{"compound": "In1 La3 Ni1 S7", "space_group": "P6₃", "method": "r²SCAN", "highest phonon frequency [cm-1]": 365, "highest longitudinal phonon frequency at gamma [cm-1]": 365, "mean phonon frequency [cm-1]": 178, "Debye temperature of the mean phonon frequency [K]": 342, "widest phonon gap [cm-1]": 26, "zero point energy [meV/atom]": 33.2}
{"compound": "Bi2 Ca1 Mn2", "space_group": "P-3m1", "method": "r2SCAN+rVV10", "highest phonon frequency [cm-1]": 198, "highest longitudinal phonon frequency at gamma [cm-1]": 198, "mean phonon frequency [cm-1]": 119, "Debye temperature of the mean phonon frequency [K]": 229, "widest phonon gap [cm-1]": 35, "zero point energy [meV/atom]": 22.2}
{"compound": "Sr3Be2O5", "space_group": "P21/c", "method": "r²SCAN", "highest phonon frequency [cm-1]": 1074, "highest longitudinal phonon frequency at gamma [cm-1]": 1074, "mean phonon frequency [cm-1]": 384, "Debye temperature of the mean phonon frequency [K]": 736, "widest phonon gap [cm-1]": 205, "zero point energy [meV/atom]": 71.3}
{"compound": "ordered Mg₀.₈₇₅Cd₀.₀₆₂₅Zn₀.₀₆₂₅O", "space_group": "Pmmm", "method": "r²SCAN", "highest phonon frequency [cm-1]": 710, "highest longitudinal phonon frequency at gamma [cm-1]": 709, "mean phonon frequency [cm-1]": 373, "Debye temperature of the mean phonon frequency [K]": 716, "widest phonon gap [cm-1]": 13, "zero point energy [meV/atom]": 69.4}
{"compound": "SrAg2InF8", "space_group": "P-1", "method": "r²SCAN", "remark": "has imaginary modes; may be too low, without LO-TO splitting", "highest phonon frequency [cm-1]": 464}
{"compound": "Mg2CoF6", "space_group": "R3", "method": "r2SCAN+U", "highest phonon frequency [cm-1]": 587, "highest longitudinal phonon frequency at gamma [cm-1]": 587, "mean phonon frequency [cm-1]": 305, "Debye temperature of the mean phonon frequency [K]": 585, "widest phonon gap [cm-1]": 8, "zero point energy [meV/atom]": 56.7}
{"compound": "O5 Ru2", "space_group": "C2/m", "method": "r²SCAN", "highest phonon frequency [cm-1]": 845, "highest longitudinal phonon frequency at gamma [cm-1]": 845, "mean phonon frequency [cm-1]": 399, "Debye temperature of the mean phonon frequency [K]": 765, "widest phonon gap [cm-1]": 113, "zero point energy [meV/atom]": 74.2}
{"compound": "Ca2 Co1 Ni1 O12 Si4", "space_group": "C2", "method": "r2SCAN+U", "highest phonon frequency [cm-1]": 1143, "highest longitudinal phonon frequency at gamma [cm-1]": 1119, "mean phonon frequency [cm-1]": 465, "Debye temperature of the mean phonon frequency [K]": 891, "widest phonon gap [cm-1]": 158, "zero point energy [meV/atom]": 86.4}
{"compound": "Ba4TeSe3", "space_group": "Pmmm", "method": "r2SCAN+rVV10", "highest phonon frequency [cm-1]": 169, "highest longitudinal phonon frequency at gamma [cm-1]": 169, "mean phonon frequency [cm-1]": 93, "Debye temperature of the mean phonon frequency [K]": 178, "widest phonon gap [cm-1]": 0, "zero point energy [meV/atom]": 17.3}
{"compound": "GeSb₂Te₄ (GST124)", "space_group": "R3m", "method": "r2SCAN+rVV10", "remark": "may be too low, without LO-TO splitting", "highest phonon frequency [cm-1]": 183}
{"compound": "Cl12 Re1 Te2", "space_group": "P-1", "method": "r2SCAN+rVV10", "highest phonon frequency [cm-1]": 369, "highest longitudinal phonon frequency at gamma [cm-1]": 368, "mean phonon frequency [cm-1]": 167, "Debye temperature of the mean phonon frequency [K]": 321, "widest phonon gap [cm-1]": 74, "zero point energy [meV/atom]": 31.1}
{"compound": "B1 N2 Na3", "space_group": "P2₁/c", "method": "r²SCAN", "highest phonon frequency [cm-1]": 1729, "highest longitudinal phonon frequency at gamma [cm-1]": 1729, "mean phonon frequency [cm-1]": 384, "Debye temperature of the mean phonon frequency [K]": 737, "widest phonon gap [cm-1]": 618, "zero point energy [meV/atom]": 71.5}
{"compound": "buetschliite-type K₂Mn(SeO₃)₂", "method": "r2SCAN+U", "highest phonon frequency [cm-1]": 822, "highest longitudinal phonon frequency at gamma [cm-1]": 819, "mean phonon frequency [cm-1]": 301, "Debye temperature of the mean phonon frequency [K]": 578, "widest phonon gap [cm-1]": 217, "zero point energy [meV/atom]": 56.1}
{"compound": "Rb1 S8 Sn4", "space_group": "C2/m", "method": "r2SCAN+rVV10", "highest phonon frequency [cm-1]": 349, "mean phonon frequency [cm-1]": 182, "Debye temperature of the mean phonon frequency [K]": 350, "widest phonon gap [cm-1]": 0, "zero point energy [meV/atom]": 33.9, "isochoric specific heat at 298 K [J/(g K)]": 0.368}
{"compound": "Ca2MnTa2O8", "space_group": "C2/c", "method": "r2SCAN+U", "highest phonon frequency [cm-1]": 816, "highest longitudinal phonon frequency at gamma [cm-1]": 816, "mean phonon frequency [cm-1]": 345, "Debye temperature of the mean phonon frequency [K]": 662, "widest phonon gap [cm-1]": 0, "zero point energy [meV/atom]": 64.2}
{"compound": "monoclinic lanthanum disulfide", "method": "r²SCAN", "highest phonon frequency [cm-1]": 421, "mean phonon frequency [cm-1]": 186, "Debye temperature of the mean phonon frequency [K]": 356, "widest phonon gap [cm-1]": 107, "zero point energy [meV/atom]": 34.5, "isochoric specific heat at 298 K [J/(g K)]": 0.341}
{"compound": "Na5PuO6", "space_group": "C2/m", "method": "r²SCAN", "highest phonon frequency [cm-1]": 671, "mean phonon frequency [cm-1]": 294, "Debye temperature of the mean phonon frequency [K]": 563, "widest phonon gap [cm-1]": 25, "zero point energy [meV/atom]": 54.6, "isochoric specific heat at 298 K [J/(g K)]": 0.546}
{"compound": "Ir1 O8 S2", "space_group": "C2/m", "method": "r2SCAN+rVV10", "remark": "has imaginary modes; may be too low, without LO-TO splitting", "highest phonon frequency [cm-1]": 1377}
{"compound": "La2 O5 Re1", "space_group": "I4/m", "method": "r²SCAN", "highest phonon frequency [cm-1]": 768, "mean phonon frequency [cm-1]": 305, "Debye temperature of the mean phonon frequency [K]": 585, "widest phonon gap [cm-1]": 59, "zero point energy [meV/atom]": 56.8, "isochoric specific heat at 298 K [J/(g K)]": 0.298}
{"compound": "Ge1 Nb3 S6", "space_group": "P6₃/mcm", "method": "r²SCAN", "highest phonon frequency [cm-1]": 395, "mean phonon frequency [cm-1]": 244, "Debye temperature of the mean phonon frequency [K]": 467, "widest phonon gap [cm-1]": 56, "zero point energy [meV/atom]": 45.3, "isochoric specific heat at 298 K [J/(g K)]": 0.403}
{"compound": "V(SO₄)₂ (vanadium(IV) sulfate)", "space_group": "C2/m", "method": "r2SCAN+U+rVV10", "highest phonon frequency [cm-1]": 1416, "highest longitudinal phonon frequency at gamma [cm-1]": 1415, "mean phonon frequency [cm-1]": 519, "Debye temperature of the mean phonon frequency [K]": 995, "widest phonon gap [cm-1]": 200, "zero point energy [meV/atom]": 96.5}
{"compound": "beta-sodium gallate", "method": "r²SCAN", "highest phonon frequency [cm-1]": 769, "highest longitudinal phonon frequency at gamma [cm-1]": 769, "mean phonon frequency [cm-1]": 340, "Debye temperature of the mean phonon frequency [K]": 652, "widest phonon gap [cm-1]": 98, "zero point energy [meV/atom]": 63.2}
{"compound": "Y2VO5", "space_group": "C2/c", "method": "r2SCAN+U", "highest phonon frequency [cm-1]": 867, "highest longitudinal phonon frequency at gamma [cm-1]": 859, "mean phonon frequency [cm-1]": 344, "Debye temperature of the mean phonon frequency [K]": 660, "widest phonon gap [cm-1]": 26, "zero point energy [meV/atom]": 64.0}
{"compound": "Mo1 O4 Sr2", "space_group": "Pbca", "method": "r2SCAN+U", "remark": "has imaginary modes", "highest phonon frequency [cm-1]": 811}
{"compound": "monoclinic copper oxyselenite", "method": "r²SCAN", "highest phonon frequency [cm-1]": 809, "highest longitudinal phonon frequency at gamma [cm-1]": 809, "mean phonon frequency [cm-1]": 349, "Debye temperature of the mean phonon frequency [K]": 669, "widest phonon gap [cm-1]": 91, "zero point energy [meV/atom]": 64.9}
{"compound": "LaSe2", "space_group": "P21/c", "method": "r2SCAN+rVV10", "highest phonon frequency [cm-1]": 206, "mean phonon frequency [cm-1]": 125, "Debye temperature of the mean phonon frequency [K]": 240, "widest phonon gap [cm-1]": 0, "zero point energy [meV/atom]": 23.3, "isochoric specific heat at 298 K [J/(g K)]": 0.244}
{"compound": "Hf5 Si3", "space_group": "P6₃/mcm", "method": "r²SCAN", "highest phonon frequency [cm-1]": 378, "mean phonon frequency [cm-1]": 194, "Debye temperature of the mean phonon frequency [K]": 373, "widest phonon gap [cm-1]": 54, "zero point energy [meV/atom]": 36.1, "isochoric specific heat at 298 K [J/(g K)]": 0.187}
{"compound": "Chevrel-phase lanthanum molybdenum sulfide", "method": "r²SCAN", "highest phonon frequency [cm-1]": 437, "mean phonon frequency [cm-1]": 241, "Debye temperature of the mean phonon frequency [K]": 461, "widest phonon gap [cm-1]": 55, "zero point energy [meV/atom]": 44.7, "isochoric specific heat at 298 K [J/(g K)]": 0.340}
{"compound": "F1 Mn1 P1", "space_group": "P-1", "method": "r²SCAN", "remark": "may be too low, without LO-TO splitting", "highest phonon frequency [cm-1]": 439}
{"compound": "α-nickel(II) pyrophosphate", "space_group": "P2₁/c", "method": "r2SCAN+U", "highest phonon frequency [cm-1]": 1240, "highest longitudinal phonon frequency at gamma [cm-1]": 1240, "mean phonon frequency [cm-1]": 498, "Debye temperature of the mean phonon frequency [K]": 955, "widest phonon gap [cm-1]": 192, "zero point energy [meV/atom]": 92.6}
{"compound": "MgMoO₄·H₂O", "space_group": "P-1", "method": "r²SCAN", "highest phonon frequency [cm-1]": 3670, "highest longitudinal phonon frequency at gamma [cm-1]": 3670, "mean phonon frequency [cm-1]": 678, "Debye temperature of the mean phonon frequency [K]": 1300, "widest phonon gap [cm-1]": 1920, "zero point energy [meV/atom]": 126.0}
{"compound": "Mn2 S6 Sn1", "space_group": "C2/m", "method": "r2SCAN+rVV10", "highest phonon frequency [cm-1]": 378, "mean phonon frequency [cm-1]": 234, "Debye temperature of the mean phonon frequency [K]": 450, "widest phonon gap [cm-1]": 13, "zero point energy [meV/atom]": 43.6, "isochoric specific heat at 298 K [J/(g K)]": 0.474}